Simulation summary

| Formula | System | Functional | Remark | Result |
|---|---|---|---|---|
| reaction Ru(hfac)2(CO)* → Ru(hfac)(CO)* + hfac* on Ru(0001) | hfac: hexafluoroacetylacetonate | RPBE//rev-vdW-DF2 | the saddle has no imaginary mode on a rigid slab | intrinsic activation energy of the surface step, from the adsorbed reactant 1.01 eV |
| the reaction CHNH* → HCN* + H* on Mo(111) | - | RPBE//rev-vdW-DF2 | - | intrinsic activation energy of the surface step, from the adsorbed reactant 0.95 eV |
| the reaction MoOI4* → MoI4* + O* on Mo/Si-terminated tetragonal MoSi2(110) | - | r²SCAN+rVV10//rev-vdW-DF2 | the same calculation in rev-vdW-DF2 missed its lab check | intrinsic activation energy of the surface step, from the adsorbed reactant 0.62 eV; TS energy vs. gas-phase reactant -6.19 eV |
| reaction IrO(EtCp)* → Ir(EtCp)* + O* on Ir(111) | - | RPBE//rev-vdW-DF2 | - | intrinsic activation energy of the surface step, from the adsorbed reactant 0.06 eV |
| the reaction SiFI* → SiI* + F* on Ni-terminated δ-Ni2Si(100) (axes b < a < c) | - | optB88-vdW//rev-vdW-DF2 | the same calculation in rev-vdW-DF2 missed its lab check; an adsorbate has partly split | intrinsic activation energy of the surface step, from the adsorbed reactant 1.26 eV |
| reaction Ti(N(CH3)2)2(NH2)Cl2* → Ti(N(CH3)2)2(HCl)(NH)Cl* on N/Ti-terminated TiN(100) | - | RPBE//rev-vdW-DF2 | only an estimate, as no saddle converged | intrinsic activation energy of the surface step, from the adsorbed reactant 1.43 eV |
| the reaction Rh(acac)(CO)2* → Rh(CH3C(O)CHC(CH2)O)(CO)2* + H* on Rh(111) precovered with 10.2 H per nm² | 1.57 nm² cell, acac: acetylacetonate | rev-vdW-DF2 | this method missed its lab check on clean surfaces' barriers | intrinsic activation energy of the surface step, from the adsorbed reactant 0.43 eV; TS energy vs. gas-phase reactant -2.48 eV; E_TS(covered) − E_TS(clean), both relative to the gas phase 0.44 eV |
| cleavage of chlorine from surface-bound Al(CH3)ClF, with Al(CH3)F and Cl both staying adsorbed, on Al3Ti(110) terminated by aluminum | - | rev-vdW-DF2 | this method missed its lab check; the top lies below the separated reactants or products | intrinsic activation energy of the surface step, from the adsorbed reactant 0.23 eV; TS energy vs. gas-phase reactant -1.58 eV |
| the reaction AlH(CH3)Cl* → AlH(CH3)* + Cl* on Al-terminated RuAl(100) | - | r²SCAN+rVV10//rev-vdW-DF2 | the same calculation in rev-vdW-DF2 missed its lab check | intrinsic activation energy of the surface step, from the adsorbed reactant 0.76 eV; TS energy vs. gas-phase reactant -1.74 eV |
| the reaction CH2CCCHCHCHCC* → CH2CCCHCHCH* + C2* on Al/Ir-terminated IrAl(110) | - | r²SCAN+rVV10//rev-vdW-DF2 | the same calculation in rev-vdW-DF2 missed its lab check | intrinsic activation energy of the surface step, from the adsorbed reactant 1.20 eV |
| bond scission of adsorbed Al(C2H5)(CH3) that gives Al(C2H5)* and CH3* on the Al-terminated (110) surface of Al3Ta | - | rev-vdW-DF2 | this method missed its lab check; the saddle has no imaginary mode on a rigid slab | intrinsic activation energy of the surface step, from the adsorbed reactant 0.36 eV |
| CH3CC(ads) → CH2CC(ads) + H(ads) on NiSi(111) with mixed Ni/Si termination | - | optB88-vdW//rev-vdW-DF2 | the same calculation in rev-vdW-DF2 missed its lab check | intrinsic activation energy of the surface step, from the adsorbed reactant 0.73 eV |
| CHOH(ads) → CH(ads) + OH(ads) on C54-phase TiSi2(111) with Si termination | - | r²SCAN+rVV10//rev-vdW-DF2 | the same calculation in rev-vdW-DF2 missed its lab check | intrinsic activation energy of the surface step, from the adsorbed reactant 0.42 eV |
| reaction MoN* → Mo* + N* on Mo/N-terminated β-Mo2N(001) | - | rev-vdW-DF2 | this method missed its lab check; the saddle has no imaginary mode on a rigid slab; the barrier may be too low, as DFT didn't follow the whole path | intrinsic activation energy of the surface step, from the adsorbed reactant 1.04 eV |
| elementary step *BO → *B + *O on the Al/Sc-terminated (111) surface of Al3Sc | - | r²SCAN+rVV10//rev-vdW-DF2 | the same calculation in rev-vdW-DF2 missed its lab check; the saddle has no imaginary mode on a rigid slab; the surface itself rearranges | intrinsic activation energy of the surface step, from the adsorbed reactant 0.55 eV |